Computed values

| Formula | Case | Functional | Remark | ΔΦ (vacuum level shift, no band bending) [eV] |
|---|---|---|---|---|
| bare rutile SnO2(110) | ordered monolayer of the phosphonic acid C12H11O3P (R-PO(OH)2 → RPO3H* + H*, R = biphenyl-4-yl, H* on a surface anion), 3.11 molecules per nm², 2 per cell | r2SCAN+rVV10 on rev-vdW-DF2 geometries | this kind of calculation missed its lab check; sensitive to the slab's thickness; such changes were mostly too negative; a proton has passed between the heads, so the equation gives their average form | -1.90 |